Calculated properties

Within HSE06 on r2SCAN geometries, an O atom (bonded to 1 In, 2 Ga and 1 Zn at 1.89 to 2.34 Å) in low-density amorphous InGaZnO4 (4.75 g/cm³) (no defects, quench #8) (remark: such values missed their lab check; a learned potential made the glass) is found to have a C_Q (e²qQ/h) of ¹⁷O of 4.19 MHz.